formula & symmetry & system & functional & atomic volume [Å3/atom] \\
\hline
tetragonal Li2RaGeSe4 & I-42m & - & B3PW91 & 27.1 \\
Cs2CN2 & C2/m & - & SCAN+rVV10 & 23.5 \\
orthorhombic Hf3ZrTi2Au3Cu3 & Cmm2 & - & HISS & 17.3 \\
TiMoSSe3 & P3m1 & +1.6% biaxial strain in the (0001) plane & r2SCAN+D3(BJ) & 21.0 \\